CdI2-type NiO₂, under +1.2% shear between [11̄00] and [0001]; r2SCAN+D3(BJ); elastic strain energy 0.043 meV/atom; τ_shear 0.114 GPa
SrAcInO₄ (strontium actinium indium oxide) (space group #107); DD-RSH-CAM; calculated direct band gap 6.143 eV
Mg₂NiCu intermetallic (space group #225); HSE06 hybrid DFT; mean atomic volume 15 Å^3/atom
BaZnSbH (space group P3m1); GGA-PBEsol (remark: doubtful); average high-frequency dielectric constant 12.24; directionally averaged long-wavelength refractive index 3.498
Ge5Se4Te (space group I4/mmm); r2SCAN+SOC (remark: doubtful: it includes the strain energy of another functional's geometry); formation energy -0.1 eV atom⁻¹
NaIBr2 (space group P63/mmc); HISS (remark: without LO-TO splitting); highest-frequency Γ mode without LO–TO splitting 215 cm-1
TiCo₅S₆ (titanium cobalt sulfide) (space group #162); r2SCAN meta-GGA; theoretical density 5.739 g/cc; ⟨dNN⟩ 2.319 Å; unit-cell edge length a 5.752 Å; c lattice constant 5.402 Å; mean nearest-neighbour (NN) distance of titanium for a coordination number of 6 2.417 Å; mean nearest-neighbour (NN) distance of cobalt for a coordination number of 6 2.332 Å
LaPdTe (lanthanum palladium telluride) (space group #187); GGA-PBEsol; wavenumber of the lowest-lying optical phonon at the Brillouin zone centre (negative if imaginary) 38.77 cm-1
Na5InO4 (space group C2/m); WC; formation energy -1.4 eV atom⁻¹
cubic CdSe (space group #216), -1.6% axial strain in the [111] direction; PET-OMat-S (machine-learned potential); elastic strain energy 1.314 meV/atom; tension-positive uniaxial stress -0.883 GPa
NaBC (space group #194); DFT-LDA; median of the optical transition energies 3.092 eV
Sc₃Hf₂AlRh₆ intermetallic (space group #71), -3.6% (010) biaxial strain, out-of-plane dimension fixed; r2SCAN meta-GGA; ⟨dNN⟩ 2.659 Å; shortest bond length from Al to its first coordination sphere 2.667 Å; maximum first-shell bond length around aluminum 2.694 Å